DFT results

| Crystal | Symmetry | Case | Theory | Remark | Result |
|---|---|---|---|---|---|
| cobalt disilicide | Fm-3m | B_Co center | PBEsol + defect scattering theory | not checked against measurements | residual resistivity per atomic percent in the dilute limit 8.55 μΩ cm per at.% |
| AlClI2 adsorbed on NiAl(110) exposing both Al and Ni atoms | - | - | rev-vdW-DF2 | a pose with a barely broken bond is lower; some starts fell apart, so it may be short-lived | shortest interfacial Al–Ni bond, adsorbate Al to surface Ni 2.30 Å; minimum Al-Al bond length between adsorbate and surface 3.06 Å; shortest interfacial Cl–Al bond, adsorbate Cl to surface Al 2.78 Å; shortest interfacial I–Al bond, adsorbate I to surface Al 3.08 Å; shortest interfacial I–Ni bond, adsorbate I to surface Ni 2.81 Å; d_Al–Cl of the adsorbed species 2.20 Å |
| amorphous InGaZnO_x (In/Ga/Zn molar ratio 3/1/1) | - | O atom (bonded to 4 In; 3.91 Å from the defect) at interstitial H (charge +1; as a hydroxyl; nearest metals In at 2.4 Å, In at 2.5 Å, In at 2.6 Å, Ga at 3.1 Å and In at 3.1 Å) | LAK on r2SCAN geometries | such values missed their lab check; a learned potential made the glass | C_Q (e²qQ/h) of ¹⁷O 1.27 MHz |
| bare Cu(111) surface | - | surface Cu atom (bonded to 9 Cu, and to Br of the adsorbate; level with the adsorbate-free surface's top heavy atom; one of 10 alike) beside reacted SnBr4 (split into Br2Sn (on Cu) and 2 × Br (on Cu)), coverage 1.14 per nm² | r2SCAN on r2SCAN+rVV10 geometries | other products may be lower | Q_Bader of Cu (ground state) 0.11 e; q_Bader(Cu) with the core hole (hole charge included) 0.61 e; range of initial-state Cu 2p3/2 core-level shifts among like atoms (max − min) 0.10 eV |
| tantalum carbide | Fm-3m | Ag_i center | RPBE on r2SCAN geometries | not checked against measurements; it pushes an atom of C off its site | solution energy of Ag relative to bulk Ag 10.39 eV |
| Ru(cyclo[CH2CHCHCHCHCH])(CO)3* dissociation on Al-terminated RuAl(100) (forming Ru(CO)3* + cyclo[CH2CHCHCHCHCH]*) | - | - | rev-vdW-DF2 | this method puts whole depositions too far uphill | ΔE of reaction with adsorbates at infinite separation -1.98 eV |
| Cu2O(100) with 5.6 bridging OH per nm² (a model of copper's native oxide) | - | acetylacetone (enol) adsorbed, 1.43 nm² cell | transition-state theory on r2SCAN+rVV10 | not checked against measurements | Arrhenius activation energy of molecular desorption at 250 °C 0.79 eV; log₁₀ of the Arrhenius prefactor for desorption of the intact molecule, in s⁻¹, at 250 °C 17.7; base-10 logarithm of the rate constant for desorption of the intact molecule in s⁻¹ at 150 °C 8.3; base-10 logarithm of the rate constant for desorption of the intact molecule in s⁻¹ at 250 °C 10.1; base-10 logarithm of the rate constant for desorption of the intact molecule in s⁻¹ at 350 °C 11.3; base-10 logarithm of the rate constant for desorption of the intact molecule in s⁻¹ at 450 °C 12.2 |
| amorphous InGaZnO_x (In/Ga/Zn molar ratio 2/1/1) | - | Ga atom (bonded to 4 O; 3.00 Å from the defect) at an O vacancy holding one H (charge -1; as H on metal; the missing O was bonded to 3 In and 1 Ga; nearest metals In at 1.8 Å, In at 2.4 Å, Ga at 2.6 Å, In at 3.5 Å and In at 3.6 Å) | r2SCAN | such values missed their lab check; a learned potential made the glass; it may ionize in a larger cell; metals trap two of the electrons, and in HSE06 such forms are almost never as stable as charge +1; includes a lasting rearrangement of the glass | quadrupole interaction constant C_Q of the ⁷¹Ga nucleus 25.3 MHz; electric field gradient asymmetry parameter 0.60 |
| amorphous InGaZnO4 (cooled at 3 K/ps) | - | Ga atom (neighbours O at 1.80, 1.82, 1.84 and 1.93 Å; nearest metal In at 2.98 Å; 2.61 Å from the defect) at interstitial H (charge 0; as H on metal; nearest metals Zn at 1.8 Å, Ga at 2.1 Å, Ga at 2.4 Å, Ga at 2.6 Å and Ga at 3.3 Å) | r2SCAN | a learned potential made the glass; the structure isn't a minimum in HSE06; this form is never the stable one in HSE06 | local s spin magnetization inside the PAW sphere -0.001 electrons; p component of the local spin magnetization in the PAW sphere -0.002 electrons; d component of the site-projected spin magnetisation (PAW sphere) 0.000 electrons |
| free-standing wurtzite (P6_3mc) ZnO(0001) slab with 3 cation layers | - | 2×2 cell, with 2 × (F⁻ added on the positive face and H⁺ added on the negative face) per 36 Å² cell | r2SCAN+rVV10 | the same calculation in HSE06 missed its lab check; sensitive to the arrangement of H; the k-mesh can miss a band edge | IE from the bulk valence band edge (P⁺ face) 6.76 eV; ionisation energy from the bulk band edge (polarisation's negative face) 4.99 eV |
| the reaction SiClI3* → SiI3* + Cl* on Si-terminated tetragonal WSi2(112) | - | - | rev-vdW-DF2 | this method missed its lab check | transition-state energy relative to the gas-phase reactant -0.83 eV |
| SiB3 | Imma | - | RPBE//rev-vdW-DF2 | not checked against measurements | Gibbs formation energy at 200 °C, harmonic phonons -0.041 eV per atom; Gibbs formation energy at 300 °C, harmonic phonons -0.041 eV per atom; Gibbs formation energy at 400 °C, harmonic phonons -0.041 eV per atom |
| β-ZrF4(100) with one ZrF4 adunit | - | reaction Zr(acac)2* + 2 F* → ZrF2(acac)2(g) at the added Zr atom (originally bonded to 6 F), 1.54 nm² cell | r2SCAN+rVV10 | not checked against measurements | E_des(etch product) 2.97 eV |
| gallium phosphide | F-43m | embedded four-layer slab with hexagonal stacking on (111), both faces together, repeated every 50 Å | TASK on r2SCAN geometries | not checked against measurements; a shift away from the gap comes only from the repetition | calculated BGN 0.039 eV; ΔEv relative to the perfect crystal 0.041 eV; E_CBM − E_CBM(perfect crystal) 0.002 eV |
| RhF* + H* → Rh* + HF* on Rh(111) | - | - | harmonic transition-state theory on RPBE//rev-vdW-DF2 | the saddle is only one stage's, and another may be higher; DFT didn't follow the whole path | log10 of the forward rate coefficient in s⁻¹ per surface site at 200 °C, for unit coverages of the reactants 1.7; log10 of the forward rate coefficient in s⁻¹ per surface site at 300 °C, for unit coverages of the reactants 3.7; log10 of the forward rate coefficient in s⁻¹ per surface site at 400 °C, for unit coverages of the reactants 5.0; base-10 logarithm of the per-site reverse rate constant in s⁻¹ at 300 °C and unit coverages 8.5 |
| 5-atom silver cluster supported on bare β-Mo2N(001) | - | unreacted with the surface | RPBE | the same calculation in r2SCAN+rVV10 missed its lab check | energy of the heaped or upright form less the flat-lying form 1.48 eV |
| sapphire (aluminum oxide) | - | Zn_Al-C_Al, charge 0, atom: Zn with 6 O at 1.91 to 2.19 Å, part of the defect | r2SCAN | - | QTAIM atomic charge of Zn in the ground state 1.37 e |
| acac(ads) + CH3OH(ads) → Hacac(ads) + CH3O(ads) on Ru(10-15) | - | Hacac: acetylacetone (enol), acac: acetylacetonate | RPBE//rev-vdW-DF2 | a lower minimum lies just before the saddle | activation energy Ea (reference: reactants adsorbed separately) 0.42 eV |
| *Al(CH3)2Cl → *Al(CH3)2 + *Cl on the Al/Sc-terminated Al3Sc(111) facet | - | - | harmonic transition-state theory on optB88-vdW//rev-vdW-DF2 | the same calculation in rev-vdW-DF2 missed its lab check on barriers; no saddle, as the path falls straight to the products | log10(kf/s⁻¹) at 200 °C 10.8; log10(kf/s⁻¹) at 300 °C 11.0; log10(kf/s⁻¹) at 400 °C 11.2; base-10 logarithm of the per-site reverse rate constant in s⁻¹ at 300 °C and unit coverages 10.0; common logarithm of the reaction probability per molecule striking the surface from the gas at 300 °C 0.0 |
| gaseous Mo(CO)4(NH3)⁻ | - | anion of: amminetetracarbonylmolybdenum | ωB97M-V//ωB97X-D3(BJ) | - | lowest-energy spin multiplicity 2 |
| MoCl5 on H/Mo(110) at an H precoverage of 10.7 atoms/nm² | - | 1.12 nm² cell | rev-vdW-DF2 | the layer rearranges into a higher form than its reference, and a lower one may exist; an adsorbed state may be short-lived; it may split as it lands; a ligand has nearly left the adsorbed molecule | minimum Mo-Mo bond length between adsorbate and surface 2.56 Å; shortest interfacial Cl–Mo bond, adsorbate Cl to surface Mo 2.52 Å; longest Mo-Cl bond length in the adsorbate 2.90 Å |
| initially bare cubic TaN(100), after adsorbing 1.3 F per nm² | - | 0.77 nm² cell | r2SCAN+rVV10 | from a provisional projection; the starting surface has a lower form | mean F-Ta ICOHP for added F bonded to 1 Ta -6.29 eV; mean ICOBI per F–Ta bond, added F with 1 Ta neighbours 0.69 |
| the reaction cyclo[CH2CH2CH2CH2CHCH]* → cyclo[CH2CH2CH2CHCHCH]* + H* on Si-terminated C54-TiSi2(111) | - | - | optB88-vdW//rev-vdW-DF2 | the same calculation in rev-vdW-DF2 missed its lab check | activation barrier relative to the adsorbed reactant 1.04 eV; transition-state energy relative to the gas-phase reactant 0.19 eV |
| nitrogen incorporated in place of oxygen in an amorphous In-Ga-O network (In-to-Ga ratio of 2 to 1) | - | at an O site originally bonded to In at 2.12 Å, In at 2.15 Å, In at 2.24 Å, In at 2.26 Å, Fermi level at the conduction band minimum, against ½N2 and ½O2 | HSE06 | a learned potential made the glass; not checked against measurements, and a related check on crystals missed; one site in one model | E_form, charge state +1 4.52 eV; E_form, charge state -1 3.82 eV |